Simulation summary

Ga1 In1 O4 Zn1 (space group P2/m, no. 10), lithium–vacancy complex (Li_Zn–Va_In), with an ordered cation distribution, In sublattice site surrounded by 6 O at 2.19 Å on average, net spin moment 2 μB when the charge is -2 and 1 μB when it is -3 / DFT-r2SCAN (remark: one charge is never the lowest (negative U); the pair isn't bound at some charges; such energies were too low in their lab check) / vertical emission energy for radiative capture of an electron by the defect in charge state -2: 0.65 eV / vertical excitation energy from the VBM to the defect level, initial charge state -2: 1.14 eV